First-principles data

formula  system  method  remark  log10 of the rate of crossing the barrier in s⁻¹ (from the gas at 1 Torr, per free site, 150 °C)  log10 of the rate of crossing the barrier in s⁻¹ (from the gas at 1 Torr, per free site, 250 °C)  log10 of the rate of crossing the barrier in s⁻¹ (from the gas at 1 Torr, per free site, 350 °C)  log10 of the rate constant of crossing the barrier in s⁻¹ (from the adsorbed state, 150 °C)  log10 of the rate constant of crossing the barrier in s⁻¹ (from the adsorbed state, 250 °C)  log10 of the rate constant of crossing the barrier in s⁻¹ (from the adsorbed state, 350 °C)
amorphous SiO2 with 4.1 F per nm²  ligand transfer F* + GaCl3 → Cl* + GaFCl2, which hands Cl to a top Si atom (originally bonded to 3 O and 1 F), 1.45 nm² cell  transition-state theory on rev-vdW-DF2//r2SCAN+rVV10  r2SCAN+rVV10 missed its lab check on barriers; one patch of a glass that a learned potential made; the products lie above the transition state; the surface is metastable, as it has a lower form  -8.0  -6.3  -5.2  -2.4  0.3  2.2